Si0.5Ge0.5(100), with OH on each dimer's Si and H on its Ge, on alternate sides of the row, surface O atom (bonded to Si, and to W of the adsorbate; 0.1 Å below the adsorbate-free surface's top heavy atom) beside the adsorbed product of the step O-H* + WF6 → O-WF5* + HF, coverage 0.82 per nm² | r2SCAN+rVV10 (remark: one random arrangement of the alloy; the product may have lower forms) | length of the O–Si bond: 1.69 Å | O–W(ads) bond length: 1.82 Å
α-cristobalite SiO2(101) surface with 4.9 single silanol groups per nm², surface O atom (bonded to Si, and to Ga of the adsorbate; 0.4 Å below the adsorbate-free surface's top heavy atom) beside the adsorbed product of the step O-GaMe2* + NH3 → O-GaMe(NH2)* + CH4 (earlier: GaMe3 binds at O-H and loses Me as CH4), coverage 0.61 per nm² | r2SCAN+rVV10 (remark: the product may have lower forms) | length of the O–Si bond: 1.60 Å | O–Ga(ads) bond length: 1.84 Å